First-principles data

| Formula | Space group | Functional | Energy separation between the two highest valence bands [eV] |
|---|---|---|---|
| Ba₃HO₈PSi | No. 5 | DFT-r2SCAN | 0.01 |
| Tl2GaPaF8 | I-4m2 | DFT-r2SCAN | 0.13 |